Simulation summary

gaseous Mo(CO)(PF3), name: carbonyl(trifluorophosphine)molybdenum by binary-encounter-Bethe (BEB) theory on G0W0 levels//ωB97X-D3(BJ) (remark: not checked against measurements; a ground state's spin is unsure) => electron-impact ionization rate coefficient (Maxwellian electrons, kT = 2 eV) 1.2e-15 m³/s, electron-impact ionization rate coefficient (Maxwellian electrons, kT = 3 eV) 6.3e-15 m³/s, electron-impact ionization rate coefficient (Maxwellian electrons, kT = 5 eV) 2.9e-14 m³/s, electron-impact ionization rate coefficient (Maxwellian electrons, kT = 10 eV) 1.2e-13 m³/s
clean CoSi₂(111) surface with Si–Co–Si trilayer termination, Cl atom (bonded to Si of the surface; one of 2 alike) of reacted PCl3 (split into P (on Co and Si), 2 × Cl (on Si) and Cl (on Co and Si)), areal coverage of 0.91 per square nanometer by RPBE ΔSCF on r²SCAN+rVV10 geometries (remark: its lab check passed, but had no case like this; other products may be lower) => core-level Cl 2p3/2 binding energy (from the Fermi level, calibrated to one measured line) 198.38 eV
H interstitial near the o-HfO₂(100)/a-Al₂O₃ interface, at a depth of 6.3 Å inside orthorhombic HfO₂ measured from interface 2, with 1 O bond(s) in the +1 charge state and 2 Hf bond(s) in the -1 charge state by HSE06 (remark: one site in one model) => net spin moment (charge state -1) 0.00 μB, length of the H atom's shortest bond, to Hf (charge state -1) 1.975 Å, intrinsic atomic orbital (IAO) charge of the H atom (charge state -1) -0.23 e
reaction chd* → cyclo[CH2CHCHCHCHCH]* + H* on Rh(111) precovered with 1.3 hfac per nm², 1.57 nm² cell, chd: 1,3-cyclohexadiene, hfac: hexafluoroacetylacetonate by harmonic transition-state theory on optB88-vdW//rev-vdW-DF2 (remark: the same calculation in rev-vdW-DF2 missed its lab check on clean surfaces' barriers; any barrier to entering the layer is left out; may be too fast, as any rise to the separated fragments isn't counted) => log10 of the reaction probability per collision from the gas (300 °C, if the layer doesn't block it) 0.0
a shorted capacitor of polar (Pca21) Hf0.5Zr0.5O2 (001) between ZrN(001) electrodes, 8 cation planes thick, ordered alloy, rock-salt ZrN strained to fit the film, abrupt single-domain model, polarization counted from cubic fluorite by r²SCAN+rVV10 (remark: the same calculation in HSE06 missed its lab check) => electron barrier (interface that the polarization points away from) 1.14 eV, electron barrier (interface that the polarization points toward) 1.14 eV, hole barrier (interface that the polarization points away from) 3.47 eV, hole barrier (interface that the polarization points toward) 3.47 eV
Pt (space group Fm-3m, cubic), arsenic replacing platinum at the intrinsic stacking fault on the (111) plane by r²SCAN (remark: this method missed its lab check; a lower structure may be missing) => change in the fault energy per 1% of sites (estimated for a dilute random solution) -13.9 mJ/m²
adsorbate-free bixbyite In₂O₃(111), etch step *OH + *OH → *O + H2O(g) (H2O forming from OH and a neighbouring OH; once the site has reacted with 2 HF), simulation box with 1.78 nm² in-plane area by transition-state theory on RPBE//r²SCAN+rVV10 (remark: not checked against measurements; the initial surface may have a lower form; the products lie above the transition state) => log10 of the rate constant of crossing the barrier in s⁻¹ (25 °C) -9.1, log10 of the rate constant of crossing the barrier in s⁻¹ (250 °C) 0.4, log10 of the rate constant of crossing the barrier in s⁻¹ (600 °C) 5.4
hexagonal La2O3 (space group P-3m1), Si on La's site next to interstitial O, charge 0, spin 1/2, about C1 symmetry, nucleus: La with 7 O at 2.37 to 2.72 Å, 2.49 Å from the atom with the most spin by HSE06 (remark: this charge is never the stable one) => net spin on the atom (in its Voronoi cell) 0.018 electrons, net s spin on the atom (in its PAW sphere) 0.002 electrons, net p spin on the atom (in its PAW sphere) 0.011 electrons, net d spin on the atom (in its PAW sphere) 0.002 electrons, net f spin on the atom (in its PAW sphere) 0.002 electrons
intermediate of the gas-phase ligand exchange Rh(hfac)(CO)2 + Si2H6 → RhH(CO)2 + CF3C(O)CHC(CF3)OSiH2SiH3, singlet, whose only reacting bonds are the old Rh-O and the new Rh-H; hfac: hexafluoroacetylacetonate by PW6B95-D3(BJ)//ωB97X-D3(BJ) (remark: not checked against measurements) => enthalpy at 298 K relative to the separated reactants -2.7 kJ/mol
MoC (space group P-6m2, hexagonal), Ir diffusion via vacancies, at a C lattice site with a paired C vacancy, rich limits bounded by the pure elements or by spontaneously forming vacancies, no competing compounds included by optB86b-vdW on r²SCAN geometries (remark: the same calculation in r2SCAN missed its lab check; may not be converged with the cell's size; an upper bound; diffusion in real samples may be far faster) => activation energy of diffusion with equilibrium vacancies (Mo-rich) 3.58 eV, activation energy of diffusion with equilibrium vacancies (C-rich) 4.03 eV
Nb₂N (space group P-31m, trigonal), Ca dopant on a Nb site, chemical potentials bounded by the elemental phases or spontaneous vacancy formation, competing compounds not considered by PBEsol on r²SCAN geometries (remark: not checked against measurements) => solution energy (Nb-rich, Ca from bulk Ca) 1.60 eV, solution energy (N-rich, Ca from bulk Ca) -0.01 eV
P21/c HfO₂ with 18.8% of the cations replaced by Ho, charge-balanced by O vacancies at 4.69% site concentration, σ = 0, single SQS configuration, Hf₂₆Ho₆O₆₁ by LDA (remark: not checked against measurements) => mean optical permittivity 4.79